Calculated properties

At the r2SCAN+rVV10 level, lanthanum oxybromide in P4/nmm shows a ΔEf of -3.33 eV per atom.

At the DFT (r2SCAN) level, Pd3Bi in I4/mmm shows a ΔEf of -0.24 eV per atom.